{"compound": "Mg2B2O5", "space_group": "P-1, triclinic", "method": "r²SCAN, averaged at 300 K", "mean hole mass [mₑ]": 5.12}